DFT results

Crystal, Space group, System, Functional, Remark, Result, measured
ZrTi2O, "Cmmm, no. 65", -, WC, -, density of states within about 0.4 eV of the Fermi level 0.765 states/eV per atom, -
cubic perovskite rubidium zinc fluoride, "Pm-3m, no. 221", "neutral interstitial H atom, 35-atom cell", r2SCAN, -, largest shift of a host atom 0.348 Å, -
In2Al5GaAs8, "Imm2, no. 44", -, PBEsol, -, energy of formation -0.34 eV/atom, -
TiGe3As4O2, "P1, no. 1", -, PBE, doubtful: the cell and its end members may not have kept one structure, energy of mixing from Ge2As2O and Ti2As2O in the Cmc21 structure 78.09 meV/atom, -
Al2AsSb, "R3m, no. 160", "(11-20) surface, 10.6 Å film", PBEsol, -, computed smallest direct gap 0.986 eV, -
aluminum arsenide (AlAs), -, "(110) surface, 6.1 Å film", PW91, -, electron affinity 5.02 eV, AlAs (F-43m): electron affinity = 3.5 eV (300 K)
SnGe2CSi8, "Cm, no. 8", -, PET-OMat-S (machine-learned potential), -, energy of formation 0.19 eV/atom, -
MnFeP2S6, "C2, no. 5", "two-dimensional crystal, 1 layer", rev-vdW-DF2, -, net moment 0.81 μB/atom, -